{"formula": "magnesia (MgO)", "sg": "Fm3̄m", "case": "titanium on the magnesium site paired with an oxygen-site vacancy, charge 0, spin 1, about C4v symmetry, nucleus: Ti with 5 O at 2.14 to 2.27 Å, part of the defect and with the most spin", "xc": "r2SCAN on HSE06 geometries", "net spin within the atom's Voronoi cell [electrons]": 1.632}
{"formula": "the reaction Hf(NH2)CpCl3* → Hf(HCl)Cp(NH)Cl2* on Hf/N-terminated HfN(100)", "xc": "r2SCAN+rVV10//rev-vdW-DF2", "remark": "this method puts whole depositions too far uphill; an adsorbate's ring lies on the surface, and has nearly left its metal", "reaction energy relative to isolated adsorbed species, without coadsorbate interactions [eV]": 1.70}
{"formula": "reaction Ni(tmeda)Cl2* → Ni(CH3N(CH2)CH2CH2N(CH3)CH3)Cl2* + H* on Ni/Si-terminated NiSi(111) precovered with 7.8 Ni per nm²", "case": "1.54 nm² cell, tmeda: tetramethylethylenediamine", "xc": "optB88-vdW//rev-vdW-DF2", "remark": "the same calculation in rev-vdW-DF2 missed its lab check on clean surfaces' barriers", "transition-state energy relative to the gas-phase reactant [eV]": -1.75}
{"formula": "amorphous Ga-Zn oxide (Ga:Zn = 1:2)", "case": "O atom (neighbours Ga at 1.83 Å (which has 5 O), Zn at 1.88 Å (4 O), Zn at 1.94 Å (4 O)), defect-free, quenched sample 6, 1 eV broadening, energy scale calibrated to ZnO's measured peak", "xc": "r2SCAN with a full core hole", "remark": "such values missed their lab check; a learned potential made the glass", "photon energy at which the O K-edge absorption cross section first reaches 0.25 Mb [eV]": 532.06, "O K-edge XAS centroid (528–548 eV) [eV]": 538.84, "position of the 1st of 3 absorption peaks at the O K edge [eV]": 533.7, "O K-edge absorption peak energy (2nd of 3 peaks) [eV]": 537.8, "E_peak (O K-edge absorption, peak 3 of 3) [eV]": 544.8}
{"formula": "ordered Hf₀.₅Zr₀.₅O₂", "sg": "Pc", "case": "chromium on the hafnium site, polar orthorhombic phase, Hf and Zr in alternate (001) planes, charge -2, spin 2, about C1 symmetry, nucleus: Cr with 5 O at 2.05 to 2.28 Å, part of the defect and with the most spin", "xc": "DD-PBE0 on HSE06 geometries", "remark": "transition-metal guests' couplings missed their lab check; the orbital term is left out, and may be large", "A_iso(⁵³Cr) [MHz]": 25.1, "anisotropic hyperfine constant b of ⁵³Cr (A∥ = a + 2b) [MHz]": -6.10}
{"formula": "tungsten disilicide (WSi₂)", "sg": "I4/mmm", "case": "beryllium on the silicon site", "xc": "optB86b-vdW on r2SCAN geometries", "remark": "not checked against measurements; may not be converged with the cell's size", "defect formation energy of dissolved Be, chemical potentials fixed by bulk Be and bulk Si [eV]": 0.20}
{"formula": "bare GaN(10-10)", "case": "ordered monolayer of the thiol C11H24OS (R-SH → RS* + H*, R = 11-hydroxyundecyl, H* on a surface anion)", "xc": "rev-vdW-DF2", "remark": "not checked against measurements; a small difference, which magnifies errors", "reaction energy per additional molecule as coverage goes from 2.43 to 3.04 nm⁻² (negative if favourable) [eV]": -3.9, "reaction energy per additional molecule as coverage goes from 3.04 to 4.06 nm⁻² (negative if favourable) [eV]": -3.8}
{"formula": "a 5-atom Nb cluster on α-cristobalite SiO2(101) with 2.4 OSiMe3 and 2.4 OH per nm²", "case": "lowest form found, unreacted with the surface", "xc": "rev-vdW-DF2", "remark": "the same calculation in r2SCAN+rVV10 missed its lab check; an atom lies within the surface; may include a change of the surface itself; rests on an intact structure that is metastable against reacting with the surface", "binding energy per atom relative to isolated adatoms (positive = bound) [eV]": 3.51}